We ran DFT (r2SCAN) on the 17 O atoms (those within 4 Å of the defect) at an O vacancy holding two H (charge 0; as two H on metals; the missing O was bonded to 4 Zn; nearest metals Zn at 1.7 Å, Zn at 2.0 Å, Zn at 2.5 Å, Zn at 3.1 Å and Zn at 3.4 Å) in amorphous In-Zn oxide (In:Zn = 1:3) (remark: not checked against measurements; a learned potential made the glass; includes a lasting rearrangement of the glass) and found that its mean O 1s ΔBE (initial state, same atoms, defective minus defect-free) is -0.01 eV. We ran rev-vdW-DF2 on RuO4 adsorbed on bare CoSi2(111), ending in a Si-Co-Si trilayer (coverage 0.91 per nm², intact) (remark: not checked against measurements; partly dissociated, with a bond stretched by over 18%; at best metastable, as a reacted form is lower in r2SCAN+rVV10; a bond of the surface opens) and found that its adsorption energy (negative if bound) is -5.99 eV. We ran r2SCAN+rVV10 on a neutral Te atom on Ge's site in bare germanium (001) wafer surface, 2×1 reconstructed (1.28 nm² simulation cell) (remark: this method missed its lab check; includes a rearrangement of the surface; may include the trapping of the dopant's carrier) and found that its segregation energy to the first (top) atomic layer from the 9th (negative = energetically favored) is -3.27 eV. We ran DFT (r2SCAN) on interstitial C near the nitrided SiO2/4H-SiC(11-20) interface (depth 0.9 Å in amorphous SiO2 measured from interface 2, 1 N bonds in the +2 charge state, 1 H + 1 O + 2 Si bonds in the -2 charge state) (remark: one site in one model; the defect moves or rebonds away from this site; the same calculation in HSE06 missed its lab check) and found that its E(0/-1) − E_V in terms of the 4H-SiC valence band edge is 2.27 eV.